First-principles data

Formula; System; Method; Remark; Result
reaction Co(Me-amd)2(g) + SiHCl3(g) → CoSi(s) + 2 CH3NCNCH3(g) + C2H4(g) + 3 HCl(g); Me-amd: N,N'-dimethylacetamidinate; r2SCAN+rVV10//rev-vdW-DF2; this method missed its lab check, putting depositions too far uphill; free energy change of the reaction at 400 °C, 1 bar of each gas -0.16 eV
Mo(PF3)6(g) + 4 SiH3Cl(g) → MoSi2(s) + 6 PF3(g) + 2 SiCl2(g) + 6 H2(g); -; RPBE//rev-vdW-DF2; this method missed its lab check, putting depositions too far uphill; "free energy change of the reaction at 200 °C, 1 bar of each gas -3.83 eV; free energy change of the reaction at 300 °C, 1 bar of each gas -5.11 eV; free energy change of the reaction at 400 °C, 1 bar of each gas -6.38 eV"